Simulation summary

1. Pd5Se4 (P21/c), (010) surface, 4.6 Å film: HSE06 density of states within about 0.2 eV of the Fermi level 0.551 states/eV per atom
2. Co1 Ni6 Sb1 (P4/mmm, no. 123): rMS-RPBEl density of states within about 0.4 eV of the Fermi level 0.876 states/eV per atom, spin polarisation near the Fermi level -56.01 %, largest spin moment on one atom 1.984 μB
3. Pt4Ni (I4/m), (110) surface, 4.3 Å film: HSE06 magnetic moment 0.72 μB/atom
4. Al2 As3 Ga3 N2(112̄0) surface (R3m, no. 160), t_film = 5.5 Å: HSE06 electron affinity 4.32 eV
5. Mo2 S5 Se1 Ti1 (Cm, no. 8): HSE06+D3(BJ) calculated band gap 0.40 eV
6. Cd2 Hg2 S1 Te3 (P1, no. 1), neutral Te vacancy (VTe) (site 3 of 3), supercell size: 32 atoms: PBEsol mean outward shift of the defect site's first shell of neighbours -0.016 Å, largest shift of a host atom 1.349 Å
7. Nb1 Rh1 (P4/mmm, no. 123), Bi atom occupying a Nb lattice site (BiNb), 1 in every 16 substituted: optB88-vdW density of states within about 0.4 eV of the Fermi level 0.815 states/eV per atom
8. Co2 Mn1 Pb1 (Fm3̄m, no. 225): r²SCAN density of states within about 0.4 eV of the Fermi level 0.700 states/eV per atom, spin polarisation near the Fermi level -27.14 %, largest spin moment on one atom 3.590 μB
9. zinc-blende CdTe, Nb atom occupying a Cd lattice site (NbCd), 25% Nb doping: PBEsol (remark: doubtful: the moment doesn't fit the electron count, so bands are partly filled on this k-mesh) net spin moment of the cell 2.719 μB, largest spin moment on one atom 1.565 μB
10. Au3 Mn1 (I4/mmm, no. 139): PBEsol magnetic moment 1.06 μB/atom
11. Ag1 Al1 Cu5 Pt1 (R3m, no. 160): HSE06 (remark: doubtful: it includes the strain energy of another functional's geometry) formation energy -0.10 eV/atom
12. Ir1 Pt2 S6 (C2/m, no. 12), free-standing 2D crystal, 2L: HSE06+D3(BJ) density of states within about 0.2 eV of the Fermi level 0.267 states/eV per atom